{"compound": "amorphous SiO2 with 4.1 OH/nm²", "system": "band of the antisymmetric deformation of CH3 bonded to Si (4 modes per cell) at the reacting site after the step O-H* + SiMe3(NC4H8) → O-SiMe2(NC4H8)* + CH4, lateral cell size 1.5 nm²", "method": "r2SCAN+rVV10", "remark": "such values missed their lab check in r2SCAN+rVV10; one small patch, and a learned potential made the glass; the product may have lower forms", "harmonic wavenumber of the band's lowest mode [cm-1]": 1427, "harmonic wavenumber of the band's highest mode [cm-1]": 1448}
{"compound": "β-Si3N4(0001) covered with NH2 (6.0 nm⁻²) and NH (6.0 nm⁻²)", "system": "band of the Si-N stretch of NH2 bonded to Hf and Si (4 modes per cell) at the reacting site after the step N-H* + HfCl4 → N-HfCl3* + HCl, lateral cell size 1.5 nm²", "method": "r2SCAN+rVV10", "remark": "such values missed their lab check in r2SCAN+rVV10; the product may have lower forms", "harmonic wavenumber of the band's lowest mode [cm-1]": 770, "harmonic wavenumber of the band's highest mode [cm-1]": 841, "harmonic wavenumber (as seen by a field normal to the surface) [cm-1]": 829, "harmonic wavenumber (as seen by a field parallel to the surface) [cm-1]": 796}
{"compound": "(110)-oriented silicon with hydrogen surface termination outside the reaction site", "system": "band of the antisymmetric Ge-H stretch of GeH3 bonded to Ge (2 modes per cell) at the reacting site after the step GeH4(g) → GeH3* + H* (at two bonded surface atoms (bare Ge and bare Ge)), lateral cell size 1.3 nm²", "method": "r2SCAN+rVV10", "remark": "the product may have lower forms", "harmonic wavenumber of the band's lowest mode [cm-1]": 2131, "harmonic wavenumber of the band's highest mode [cm-1]": 2162}
{"compound": "amorphous InGaZnO4 with 6.9 OH/nm²", "system": "band of the antisymmetric C-H stretch of CH3 bonded to Al (2 modes per cell) at the reacting site after the step O-H* + O-AlMe2* → (O)2AlMe* + CH4 (earlier: AlMe3 monomer binds at O-H and loses Me as CH4), lateral cell size 1.2 nm²", "method": "r2SCAN+rVV10", "remark": "such values missed their lab check in r2SCAN+rVV10; one small patch, and a learned potential made the glass; noisy force constants; the product may have lower forms", "harmonic wavenumber of the band's lowest mode [cm-1]": 3084, "harmonic wavenumber of the band's highest mode [cm-1]": 3097}